{"formula": "amorphous InZnO_x (In/Zn = 2/1)", "case": "In atom (bonded to 6 O at 2.14 to 2.25 Å), quenched sample no. 7, free of defects", "xc": "HSE06 on r²SCAN geometries", "remark": "such values missed their lab check, which had only other elements; a learned potential made the glass", "nuclear quadrupole interaction constant C_Q(¹¹⁵In) [MHz]": 150}
{"formula": "dissociation of adsorbed AlH(CH3)2 into adsorbed Al(CH3)2 and H on Al/Sc-terminated Al3Sc(111) at a preadsorbed Sc coverage of 10.3 nm⁻²", "case": "1.16 nm² of surface per periodic cell", "xc": "RPBE//rev-vdW-DF2", "remark": "this method puts whole depositions too far uphill; the program warned about an electronic state; it may split as it lands", "reaction energy E_rxn, non-interacting separate adsorbates [eV]": -0.52}
{"formula": "reaction AlH(CH3)2* → Al(CH3)2* + H* on Al-terminated θ-CuAl2(001) precovered with 3.8 (Cp) per nm²", "case": "1.83 nm² of surface per periodic cell", "xc": "RPBE//rev-vdW-DF2", "remark": "this method puts whole depositions too far uphill; the surface itself rearranges; an adsorbed state may be short-lived; the search may have missed a lower arrangement of the layer", "reaction energy E_rxn, non-interacting separate adsorbates [eV]": 0.73}
{"formula": "baddeleyite-type HfO2", "case": "Sr on the Hf site paired with the O vacancy, charge +1, spin 1/2, on the O site with 3 Hf at a mean 2.08 Å, about C1 symmetry, nucleus: Sr with 7 O at 2.29 to 3.08 Å, part of the defect, 2.34 Å from the atom with the most spin", "xc": "HSE", "remark": "this charge is never the stable one; the sign means little, as η is near 1", "nuclear quadrupole coupling constant of ⁸⁷Sr [MHz]": 124, "η_EFG": 0.98}
{"formula": "ethanol adsorbed on the bare InAs(110) surface", "case": "adsorbed as the whole molecule, 0.64 per square nanometre", "xc": "r²SCAN+rVV10", "Bader charge on the adsorbate (net, positive for electron loss) [e]": 0.00, "shift in the local vacuum level above the surface upon adsorption [eV]": -0.43}
{"formula": "antipolar orthorhombic (Pbca) ZrO2 with Nd on 6.25% of the cation sites and compensating vacancies on 1.56% of the O sites", "case": "clamped to the polar phase's (001) plane at +2% biaxial strain, in its own lowest orientation, one quasi-random Zr30Nd2O63 cell", "xc": "r²SCAN", "remark": "not checked against measurements", "relative energy (polar Pca2_1 film = 0) [meV per formula unit]": -8.5}
{"formula": "amorphous In-Ga oxide (In:Ga = 3:1)", "case": "In atom (bonded to 6 O at 2.10 to 2.32 Å), defect-free, quenched sample 6", "xc": "HSE06 on r²SCAN geometries", "remark": "such values missed their lab check, which had only other elements; a learned potential made the glass", "nuclear quadrupole interaction constant C_Q(¹¹⁵In) [MHz]": 240}
{"formula": "c-In2O3", "case": "Ca on the In site, +1 charge state, on the C2 indium site", "xc": "HSE", "smallest eigenvalue of the on-site force-constant matrix of Ca [eV/Å²]": 10.4, "on-site IFC of Ca (intermediate axis) [eV/Å²]": 14.5, "maximum principal value of the onsite force-constant tensor Φii of the calcium atom [eV/Å²]": 16.8}
{"formula": "(0001) face of hexagonal La2O3, initially bare, after each of 0.8 O per nm² is replaced by 2 Br", "case": "simulation cell with a 1.20 nm² cross-section parallel to the surface", "xc": "r²SCAN+rVV10", "average Bader charge on added Br atoms coordinated to 3 La [e]": -0.74, "average Br-La distance for added Br with 3 bonded La neighbors [Å]": 3.196}
{"formula": "AlF3", "case": "recoiling Al atom, α-AlF3 structure, bonded to 6 F, 176-atom cell at 0 K, kicked along [-0.28 1 -0.72 -0.28], 24° from pointing at a bonded neighbour, on a line that passes 0.8 Å from the F atom 1.6 Å ahead, one trajectory after a recoil of 74 eV", "xc": "r²SCAN molecular dynamics", "time of maximum potential energy [fs]": 76.8, "PKA displacement magnitude Δr at maximum E_pot [Å]": 4.28, "minimum Al–Al distance reached in the cell [Å]": 2.01, "minimum Al–F distance reached in the cell [Å]": 1.09, "minimum F–F distance reached in the cell [Å]": 1.69}
{"formula": "amorphous oxide with a metal composition of In:Ga:Zn = 2:3:1", "case": "In atom (bonded to 5 O; 2.60 Å from the defect) at an O vacancy with one H 2.5 Å away (charge -1; as H on metal; the missing O was bonded to 2 In, 1 Ga and 1 Zn; the metals nearest to the vacant site are In at 1.6 Å, Ga at 1.7 Å, Zn at 2.3 Å, In at 2.6 Å and In at 3.5 Å)", "xc": "HSE06 on r²SCAN geometries", "remark": "such values missed their lab check, which had only other elements; a learned potential made the glass; metals trap two of the electrons, and in HSE06 such forms are almost never as stable as charge +1", "nuclear quadrupole interaction constant C_Q(¹¹⁵In) [MHz]": -220}
{"formula": "surface reaction CH3OH* → CH2OH* + H* over Rh(111) in the presence of 1.3 adsorbed acac groups per nm²", "case": "1.57 nm² cell, acac: acetylacetonate", "xc": "rev-vdW-DF2", "remark": "this method missed its lab check on clean surfaces' barriers", "activation energy from the adsorbed reactant [eV]": 0.64, "Ea,rev (from separately adsorbed products) [eV]": 0.61}
{"formula": "Si(100)-(2×1):Cl with one Cl per dimer Si atom", "case": "one impact of a neutral 5 eV H atom, vertical incidence, aimed 0.1 Å from the highest Si, line passing 0.75 Å from an Cl at z = +1.9 Å and 0.10 Å from an Si at z = 0 (z up from the top), slab 0 K, at the projectile's peak force", "xc": "r²SCAN+rVV10 on r²SCAN geometries", "remark": "not checked against measurements; one trajectory, not a mean", "potential energy referenced to the undisturbed surface and a distant projectile [eV]": 3.91}
{"formula": "AlN(0001) carrying 0.75 F per outermost Al atom, with 2.0 N/nm² each replaced by 3 F", "case": "reaction N(surface) + 3/2 F2(g) → 3 F(surface) + 1/2 N2(g), simulation cell with a 1.00 nm² cross-section parallel to the surface", "xc": "rev-vdW-DF2//r²SCAN+rVV10", "remark": "not checked against measurements; a rebuilt layer, which a real surface needn't reach; the polar slab has an unscreened field", "mean ΔE_rxn from zero up to this coverage [eV]": -11.39}
{"formula": "surface reaction SiH4* → SiH3* + H* over Mo(110) in the presence of 1.7 adsorbed acac groups per nm²", "case": "1.75 nm² cell, acac: acetylacetonate", "xc": "harmonic transition-state theory on r²SCAN+rVV10//rev-vdW-DF2", "remark": "the same calculation in rev-vdW-DF2 missed its lab check on clean surfaces' barriers; an adsorbed state may be short-lived; the search may have missed a lower arrangement of the layer; no saddle, as the path falls straight to the products", "log10 kb (s⁻¹ per site, unit coverages) at 300 °C": 6.5}
{"formula": "elementary step SiH2I2* → SiH2I* + I* on CoSi(100) (Co/Si termination) precovered with 5.1 I nm⁻²", "case": "1.17 nm² of surface per periodic cell", "xc": "rev-vdW-DF2", "remark": "this method missed its lab check on clean surfaces' barriers; the layer rearranges into a higher form than its reference, and a lower one may exist; the search may have missed a lower arrangement of the layer; any barrier to entering the layer is left out; only an estimate, as no saddle converged", "TS energy vs. gas-phase reactant [eV]": 0.83}
{"formula": "reaction of the OH⁻ anion with SiF3–OSiH3 (model compound for SiO2) that cleaves the Si–O linkage in water", "case": "6 additional explicit H₂O, etchant at 1 mol L⁻¹, associative reaction path", "xc": "LC-ωPBE-D3(BJ)/SMD//B3LYP-D4", "remark": "this method missed its lab check; the change with temperature is unreliable", "base-10 logarithm of the per-bond Eyring rate in s⁻¹ at 80 °C and an etchant concentration of 1 mol L⁻¹": 5.6}
{"formula": "cristobalite-like GeSe2", "sg": "I-42d, tetragonal", "case": "Ni on the Ge site", "xc": "r²SCAN+rVV10 with HSE06 band edges", "remark": "a further charge may be stable; this method missed its lab check", "highest stable charge state [e]": 1, "lowest value of q among the stable charge states [e]": -2}
{"formula": "cubic MgZn7Se8", "sg": "F-43m, cubic", "case": "Sb on the Mg site, alloy with an ordered atomic arrangement", "xc": "HSE", "d_min(Sb–Se), q = +3 [Å]": 2.52, "Δr(Sb) from the lattice site, q = +3 [Å]": 0.02, "d_min(Sb–Se), q = +2 [Å]": 2.61, "Δr(Sb) from the lattice site, q = +2 [Å]": 0.00, "d_min(Sb–Se), q = +1 [Å]": 2.66, "Δr(Sb) from the lattice site, q = +1 [Å]": 0.11}
{"formula": "V_O in a-In-Ga-Zn-O (In:Ga:Zn = 10:1:1)", "case": "average over sites", "xc": "HSE06 (relaxed in HSE06)", "remark": "a learned potential made the glass; not checked against measurements; the RPA puts such levels lower in energy; leaves out sites that trap nothing, so probably too deep for the whole film; some of its traps are shallow in r2SCAN, and may ionise in a larger cell", "(+2/0) level's depth below the conduction band minimum [eV]": -0.57}
{"formula": "amorphous Al2O3 on amorphous InGa3Zn2O8", "case": "Ga atom (bonded to 4 O at 1.92 to 2.09 Å and 1 Zn at 2.56 Å; 1.6 Å from the defect's centre; 5.4 Å into the amorphous InGa3Zn2O8 from the interface) at an O vacancy (charge 0; 6.5 Å into the amorphous InGa3Zn2O8 from the interface) in a stack", "xc": "r²SCAN ΔSCF on HSE06 geometries", "remark": "atoms' shifts narrowly missed their lab check; one small model of the interface", "Ga 2p CLS vs. mean BE inside defect-free a-InGa3Zn2O8 [eV]": -0.63}
{"formula": "monolayer of MoS2, then modified (S replaced by 2 O: 2.9 per nm²)", "case": "recoil ejection of SO from the surface, 1.40 nm² cell, 0 K, one simulation of a 2.449 eV kick along the outward normal to the whole SO unit, which is anchored by 2 S-O bonds and whose S sits 0.87 Å below the top atom", "xc": "r²SCAN molecular dynamics", "remark": "may be off, as the trajectory didn't conserve energy well", "polar angle of the SO2 flight direction upon escape from the surface [°]": 34, "E_trans,∥(SO2) on clearing the surface [eV]": 0.08, "rovibrational kinetic energy of SO2 as it clears the surface [eV]": 0.10, "kinetic energy of the substrate when the SO2 group clears the surface [eV]": 0.50, "maximum atomic displacement in the slab as the SO2 clears the surface [Å]": 1.21}
{"formula": "bilayer of SnSSe (S-Sn-Se from the bottom) on GaSe sliding from AbbA BcA to AbbA CaB stacking", "case": "stacking written from the bottom layer up, anion sites capitalized, lattice mismatch fully accommodated by strain", "xc": "LDA", "remark": "not checked against measurements; the LDA lacks long-range dispersion", "interlayer binding energy (in AbbA BcA stacking) [meV/Å²]": 10.52}
{"formula": "monoclinic ZrO2", "sg": "P21/c", "case": "Te on O's site, charge +1, spin 1/2, on the O site with 3 Zr at a mean 2.09 Å, about C1 symmetry, nucleus: Zr with 6 O at 2.04 to 2.31 Å and 1 Te at 2.71 Å, 2.71 Å from the atom with the most spin", "xc": "DD-PBE0 on HSE06 geometries", "remark": "this charge is never the stable one; the isotropic part is numerically unsure by about 3 MHz; the isotropic part lacks core polarization", "a_iso(⁹¹Zr) [MHz]": -60.0}
{"formula": "zb-GaN:Fe with Fe on 8.33% of cation sites", "case": "zero pressure, one Ga44Fe4N48 SQS", "xc": "r²SCAN", "remark": "not checked against measurements; an electronic state is unsure", "lattice parameter a [Å]": 4.504}
{"formula": "protonolysis reaction Al(CH3)2F(g) + HF(g) → Al(CH3)F2(g) + CH4(g)", "xc": "ωB97X-D3(BJ)", "Δ‡S at 298 K and 1 bar (singlet PES, referenced to separated reactants) [J/(mol K)]": -146.2, "zero-point energy of the singlet transition state relative to the separated reactants [kJ/mol]": 3.9}
{"formula": "orthorhombic Ni2Si", "sg": "Pnma, orthorhombic", "case": "Fe impurity, chemical-potential range limited by precipitation of the pure elements or by vacancies forming spontaneously, without other compounds as competing phases", "xc": "r²SCAN", "remark": "not checked against measurements", "equilibrium Ea for interstitial diffusion from the ground-state site, Ni-rich [eV]": 4.42, "equilibrium Ea for interstitial diffusion from the ground-state site, Si-rich [eV]": 4.57}
{"formula": "interstitial O near the interface of monoclinic ZrO2(001) on amorphous SiO2", "case": "3.6 Å into the monoclinic ZrO2 from interface 1, bonded to 1 O + 3 Zr at charge +2, bonded to 3 Zr at charge -2", "xc": "r²SCAN", "remark": "one site in one model; a metastable level in HSE06; its depth differs with its charge; the same calculation in HSE06 missed its lab check", "trap level Et(+2/+1) above EV of monoclinic ZrO2 [eV]": 0.97}
{"formula": "β-Si3N4(0001) with 6.0 NH2/nm² and 6.0 NH/nm²", "case": "band of the symmetric Si-N stretch of NH bonded to two Si (mixed with the symmetric Si-C stretch of CH3 bonded to Si; rock of CH3 bonded to Si; one mode per cell) at the reacting site after the step N-H* + SiMe2(NMe2)2 → N-SiMe2(NMe2)* + HNMe2, cell covering 1.5 square nanometres", "xc": "GGA-PBEsol", "remark": "not checked against measurements; the product may have lower forms; less sure, as it couples to atoms that were held; rough, from few k-points", "in-plane IR intensity per cell (x + y) [km/mol]": 26}
{"formula": "YAG (Y3Al5O12)", "sg": "Ia-3d", "case": "Co on Y's site", "xc": "r²SCAN with HSE06 band edges", "remark": "the carriers may be the host's own; a charge may not be stable; a further charge may be stable; this method missed its lab check", "highest stable charge state [e]": 2}
{"formula": "α-Al2O3", "sg": "R-3c", "case": "Hf on Al's site next to Zn on Al's site, charge -1, spin 1/2, about C1 symmetry, nucleus: Al with 6 O at 1.85 to 2.00 Å, 3.52 Å from the atom with the most spin", "xc": "HSE", "remark": "the isotropic part lacks core polarization", "²⁷Al principal hyperfine constant Aii (smallest in magnitude) [MHz]": 23.6, "intermediate-magnitude principal value of the ²⁷Al hyperfine tensor [MHz]": 23.9, "²⁷Al principal hyperfine constant Aii (largest in magnitude) [MHz]": 27.9}
{"formula": "wurtzite GaN", "sg": "P63mc, hexagonal", "case": "Zn on the Ga site paired with a F interstitial, charge state 0, C1 symmetry", "xc": "RPBE at r²SCAN's lattice", "remark": "the structure may be metastable in r2SCAN", "bond length r(F–N) at the defect centre (72-site cell, one-point Brillouin-zone sampling) [Å]": 1.545}